Calculated properties

CrPtPd6 in P4/mmm, neutral Pd vacancy (site 1 of 2), 32-atom cell, from the pure elements by r²SCAN+rVV10 (remark: doubtful: it includes the strain energy of another functional's geometry) -> E_f 1.57 eV
orthorhombic Pt4SrBaGeSb3 in No. 24 by r2SCAN -> average volume per atom 23.0 Å³ per atom
triclinic Pb6STe5 in No. 2, neutral Cu at an interstitial site, 24-atom cell, chemical potentials of the pure elements by PBEsol -> E_f 0.98 eV
hexagonal Ru5Ta(10-10) in No. 189, d_slab = 16.4 Å by r2SCAN -> work function φ 4.51 eV
tetragonal Ga4Rh5Mo in No. 123 by PBEsol -> calculated Eg 0.00 eV
rhombohedral Zn2AuY4Mg in No. 166, Ag incorporated on the Mg sublattice, substitution level 1/4 by r²SCAN+rVV10 -> electronic density of states near the Fermi level (within about 0.4 eV) 0.690 states/eV per atom
NaInP in C2/m, Pb substituting for P, 1 in 12 by r2SCAN -> substitution energy E_sub 1.54 eV
rhombohedral Mo2V3 in No. 166 by PET-MAD-S 1.6 (machine-learned potential) -> lowest q = 0 optical phonon frequency ν_opt (minus sign if imaginary) 199.8 1/cm
BaPtSnGe2 in I4mm, Pd substituting for Pt, 1 in 5 by vdW-DF3-opt2 -> electronic density of states near the Fermi level (within about 0.4 eV) 0.374 states/eV per atom
monoclinic silver ferrite(001) in No. 15, d_slab = 5.0 Å by r2SCAN -> electronic density of states near the Fermi level (within about 0.2 eV) 0.457 states/eV per atom, spin polarization near the Fermi level -72.18 %, largest atomic spin magnetic moment 2.785 μB
cubic InAgLaMg(110) in No. 216, d_slab = 7.7 Å by HSE06 -> electronic density of states near the Fermi level (within about 0.2 eV) 0.375 states/eV per atom
orthorhombic nitinol in No. 63 by HSE06 -> electronic density of states near the Fermi level (within about 0.4 eV) 0.443 states/eV per atom